DFT results

| compound | space group | system | functional | remark | result | experimental value |
|---|---|---|---|---|---|---|
| WMo₈ | I4/mmm | - | PET-OMat-S (machine-learned potential) | - | elastic constant C44 98.84 GPa; Voigt-Reuss-Hill Poisson ratio ν_VRH 0.302; polycrystalline longitudinal sound velocity 6.045 km s⁻¹; aggregate shear-wave velocity VS 3.217 km s⁻¹; Debye temperature (elastic) 426.2 K | - |
| YTaGe | I4/mmm | - | PET-MAD-S 1.6 (machine-learned potential) | - | elastic constant C44 63.41 GPa; Voigt-Reuss-Hill Poisson ratio ν_VRH 0.267 | - |
| Cd₅ZnSTe₅ | P3m1 | - | Stillinger-Weber (force field) | - | elastic constant C44 19.40 GPa; Voigt-Reuss-Hill Poisson ratio ν_VRH 0.298; polycrystalline longitudinal sound velocity 3.661 km s⁻¹; aggregate shear-wave velocity VS 1.964 km s⁻¹; Debye temperature (elastic) 207.1 K | - |
| RbAlSbH | P6₃mc | - | PET-OMAD-S (machine-learned potential) | - | elastic constant C44 16.32 GPa; Voigt-Reuss-Hill Poisson ratio ν_VRH 0.232; polycrystalline longitudinal sound velocity 3.679 km s⁻¹; aggregate shear-wave velocity VS 2.173 km s⁻¹; Debye temperature (elastic) 240.0 K | - |
| Mn₂Ag₃ | I4/mmm | - | MACE-MPA-0 (machine-learned potential) | not the ground state | elastic constant C44 61.33 GPa; Voigt-Reuss-Hill Poisson ratio ν_VRH 0.388 | - |
| zinc-blende CdS | F-43m | - | DFT (LDA) | - | elastic constant C44 27.19 GPa; Voigt-Reuss-Hill Poisson ratio ν_VRH 0.380; polycrystalline longitudinal sound velocity 4.314 km s⁻¹; aggregate shear-wave velocity VS 1.898 km s⁻¹; Debye temperature (elastic) 221.6 K | CdS (hexagonal, P63mc): Poisson's ratio = 0.38 (293 K, polycrystal average from single-crystal data); CdS (wurtzite, P63mc): longitudinal speed of sound = 4.24 km/s, transverse speed of sound = 1.84 km/s, Debye temperature = 215 K (calorimetric, low-temperature limit) |
| AgAl₂Se₄ | P-42m | on the lattice of AgAl2Te4 | MACE-MPA-0 (machine-learned potential) | - | elastic constant C44 15.05 GPa; Voigt-Reuss-Hill Poisson ratio ν_VRH 0.186; polycrystalline longitudinal sound velocity 3.126 km s⁻¹; aggregate shear-wave velocity VS 1.941 km s⁻¹; Debye temperature (elastic) 199.6 K | - |
| Hf₅Ti₂N₃ | R-3m | - | PET-OMat-S (machine-learned potential) | - | elastic constant C44 68.90 GPa; Voigt-Reuss-Hill Poisson ratio ν_VRH 0.260; polycrystalline longitudinal sound velocity 4.880 km s⁻¹; aggregate shear-wave velocity VS 2.780 km s⁻¹; Debye temperature (elastic) 369.7 K | - |